Calculated properties

Q: What does PBEsol give for interstitial oxygen at the (11-21) twin boundary in TaN (WC structure type) (0.66 nm² per solute atom) (remark: not checked against measurements)?
A: The effect of solute on work of separation, per solute atom, Rice-Wang (positive = cohesion-enhancing, negative = embrittling), ground-state solute site on either fracture surface is -4.30 eV.

Task: estimate the RPBE result for N located at the Σ5 (001) twist grain boundary of fcc Rh (0.72 nm² per solute atom) (remark: only its sign in r2SCAN was checked against measurements).
Answer: effect of solute on work of separation, per solute atom, Rice-Wang (positive = cohesion-enhancing, negative = embrittling), ground-state solute site on either fracture surface -1.24 eV